DFT results

LAK on r²SCAN geometries gives an O atom (bonded to 4 In; 3.60 Å from the defect) at an O vacancy (charge 0; the missing O was bonded to 4 In; nearest metals In at 1.5 Å, In at 1.9 Å, In at 2.4 Å, In at 2.6 Å and In at 3.7 Å) in a-In–Ga–Zn–O with cation ratio In:Ga:Zn = 10:1:1 (remark: such values missed their lab check; a learned potential made the glass; includes a lasting rearrangement of the glass) a quadrupole coupling C_Q of ¹⁷O of 1.99 MHz.
LAK on r²SCAN geometries gives an O atom (bonded to 2 In and 1 Ga at 1.84 to 2.09 Å) in amorphous In-Ga-Zn oxide (In:Ga:Zn = 4:1:1) (defect-free, quenched sample 7) (remark: such values missed their lab check; a learned potential made the glass) a quadrupole coupling C_Q of ¹⁷O of 5.09 MHz.